Computed values

LaMn<sub>2</sub>SiN in No. 63, under uniaxial strain of -0.75% in the [100] direction by HSE (remark: doubtful: the gap is so narrow that the bands may be crossed or inverted) => calculated smallest direct gap 0.138 eV
CaCoPtSi<sub>2</sub> in No. 119 by HSE (remark: doubtful) => shear modulus (Hill average) 62.15 GPa, Young's modulus (Hill average) 155.7 GPa, elastic constant C11 195.0 GPa, elastic constant C12 32.55 GPa, elastic constant C13 75.91 GPa, elastic constant C33 190.3 GPa
IrCu<sub>2</sub>Ni in No. 139, (100) in-plane biaxial strain of -2.4% by N12 => density of states within about 0.2 eV of the Fermi level 1.532 states/eV per atom, mean Fermi velocity 1.752 10⁵ m/s, spin polarisation near the Fermi level -27.14 %, largest spin moment on one atom 0.255 μB
PbSnS<sub>2</sub> in No. 38 by rVV10 => hole mass (harmonic mean over directions) 0.228 m_e
WTa<sub>4</sub>C<sub>5</sub> in No. 160 by GGA-PBEsol => formation energy 0.03 eV per atom
Fe<sub>5</sub>CoRh<sub>2</sub> in No. 131 by vdW-DF2 (remark: doubtful: it includes the strain energy of another functional's geometry) => formation energy 0.06 eV per atom
CaIn2PbCl6 in R3 by PET-OMAD-S (machine-learned potential) => shear modulus (Hill average) 5.57 GPa, Young's modulus (Hill average) 15.32 GPa, elastic constant C11 34.07 GPa, elastic constant C12 25.20 GPa, elastic constant C13 16.59 GPa, elastic constant C33 18.67 GPa
Ti2Co in Fd-3m by r²SCAN (remark: doubtful: it includes the strain energy of another functional's geometry) => formation energy -0.22 eV per atom